DFT results

We ran DFT (r2SCAN) on tetragonal CaGd2S2F4 [I4/mmm, tetragonal] and found that its electron density of states mass is 0.75 m_e, its effective density of conduction states at 300 K is 1.6e+19 per cm³, its distance to the next conduction band of its spin is 0.47 eV, its hole mass is 0.71 m_e, its hole density of states mass is 2.6 m_e and its effective density of valence states at 300 K is 1.1e+20 per cm³.
When tetragonal BaLaMgRuO6 [I-4, tetragonal] is calculated with DFT (r2SCAN), the electron density of states mass is 2.5 m_e, the effective density of conduction states at 300 K is 9.9e+19 per cm³, the distance to the next conduction band of its spin is 0.26 eV, the hole mass is 3.2 m_e, the hole density of states mass is 3.3 m_e and the effective density of valence states at 300 K is 1.5e+20 per cm³.